Q: What does r²SCAN give for carbon in an interstitial position in monoclinic ZrO₂ (net magnetization 1 μB (q = +3), 0 μB (q = +2), metastable geometry for q = +3) (remark: one charge is never the lowest (negative U))?
A: The generalized coordinate change ΔQ, charge states +3/+2 is 2.14 amu^½ Å and the ΔR_max between charge states +3 and +2 is 0.17 angstrom.

Q: What does HSE06 give for a pair made of silicon-site magnesium and fluorine in an interstitial position in 4H-SiC (P6₃mc, No. 186) (Si_k site, net magnetic moment 2 μB when the charge is +1 and 1 μB when it is 0) (remark: the spin is unsure)?
A: The generalized coordinate change ΔQ, charge states +1/0 is 2.08 amu^½ Å and the ΔR_max between charge states +1 and 0 is 0.42 angstrom.

Q: What does HSE06 give for an O vacancy near the interface of orthorhombic Hf0.5Zr0.5O2(100) on amorphous Al2O3 (3.9 Å into the amorphous Al2O3 from interface 2, at a site bonded to 3 Al) (remark: one site in one model; a nearby site is lower; a lower state of another sort isn't counted; includes a wider rearrangement of the stack; not converged with the cell's size; a lower structure may be missing; this method missed its lab check; includes rebonding)?
A: The offset ΔQ of the potential energy minima in the configuration coordinate diagram, +2/0 is 18.4 amu^½ Å.

Task: estimate the r²SCAN result for gallium-site molybdenum in zinc-blende GaP (F4̄3m, No. 216) (μ_tot(q = 0) = 1 μB, μ_tot(q = -1) = 0 μB).
Answer: generalized coordinate change ΔQ, charge states 0/-1 0.91 amu^½ Å and ΔR_max between charge states 0 and -1 0.03 angstrom

Task: estimate the HSE06 result for interstitial O near the interface of amorphous Al2O3 on bixbyite In2O3(001) (2.7 Å into the amorphous Al2O3 from interface 2, bonded to 1 Al + 1 In + 1 O at charge +2, bonded to 3 Al at charge -2) (remark: one site in one model; one charge is only metastable; the defect moves or rebonds away from this site; not converged with the cell's size; its depth differs with its charge; this method missed its lab check; includes rebonding).
Answer: offset ΔQ of the potential energy minima in the configuration coordinate diagram, 0/-2 8.7 amu^½ Å

Task: estimate the HSE06 result for Hf on Mg's site in MgO (Fm-3m) (net spin 0 μB at charge +2 and 1 μB at charge +1).
Answer: generalized coordinate change ΔQ, charge states +2/+1 1.12 amu^½ Å and ΔR_max between charge states +2 and +1 0.11 angstrom

Q: What does HSE06 give for a pair made of gallium-site beryllium and an arsenic-site vacancy in zinc-blende GaAs (F4̄3m, No. 216) (μ_tot(q = -1) = 1 μB, μ_tot(q = -2) = 0 μB) (remark: one charge is never the lowest (negative U); the pair isn't bound at some charges)?
A: The generalized coordinate change ΔQ, charge states -1/-2 is 8.26 amu^½ Å and the ΔR_max between charge states -1 and -2 is 0.71 angstrom.

Q: What does DD-r2SCAN give for titanium-site molybdenum in rutile TiO₂ (P4₂/mnm, No. 136) (μ_tot(q = +1) = 1 μB, μ_tot(q = 0) = 2 μB) (remark: depends on the cell's size)?
A: The generalized coordinate change ΔQ, charge states +1/0 is 2.96 amu^½ Å and the ΔR_max between charge states +1 and 0 is 0.14 angstrom.

Q: What does DD-r2SCAN give for a pair made of silicon-site hafnium and a nitrogen-site vacancy in beta-Si₃N₄ (P6₃/m, No. 176) (N site with 3 Si ligands, mean bond length 1.74 Å, net spin moment 1 μB when the charge is -2 and 0 μB when it is -3)?
A: The generalized coordinate change ΔQ, charge states -2/-3 is 2.07 amu^½ Å and the ΔR_max between charge states -2 and -3 is 0.32 angstrom.

Q: What does HSE06 give for oxygen-site fluorine in zircon-type ZrSiO₄ (μ_tot(q = +1) = 0 μB, μ_tot(q = 0) = 1 μB) (remark: one charge is never the lowest (negative U))?
A: The generalized coordinate change ΔQ, charge states +1/0 is 1.71 amu^½ Å and the ΔR_max between charge states +1 and 0 is 0.22 angstrom.

Task: estimate the HSE06 result for oxygen-site carbon in rutile SnO₂ (net magnetization 0 μB (q = +4), 1 μB (q = +3), metastable geometry for q = +3) (remark: it has rearranged away from the named sites; one charge is never the lowest (negative U); the same atoms are lower as another defect; an unsure charge correction).
Answer: generalized coordinate change ΔQ, charge states +4/+3 2.92 amu^½ Å and ΔR_max between charge states +4 and +3 0.18 angstrom

Task: estimate the HSE06 result for interstitial O near the Si(001)/HfO₂ interface (0.9 Å into the amorphous HfO2 from interface 2, the lower (001) face of Si against HfO2, bonded to 1 Hf + 1 Si at charge 0, bonded to 1 Hf + 1 Si at charge -2) (remark: one site in one model; one charge is only metastable; the glass itself may hold the carrier; the defect moves or rebonds away from this site; this method missed its lab check; includes rebonding).
Answer: offset ΔQ of the potential energy minima in the configuration coordinate diagram, 0/-2 20.0 amu^½ Å